formula  case  method  remark  doping-induced change in the vacuum-level step (face with the higher undoped vacuum level minus face with the lower) [eV]
a free-standing (101) film of 6 cation layers cut from tetragonal (P42/nmc) HfO2  indexed on a 3.6 × 3.6 × 5.2 Å cell, with 2 H2O taken up on each face, doped with 1 La for Hf and 1 interstitial H per 45 Å² cell, dopants in the outermost cation layer at the face with the lower vacuum level before doping  r2SCAN on r2SCAN+rVV10 geometries  not checked against measurements; includes the doped film's leaving its phase; sensitive to the arrangement of H  2.53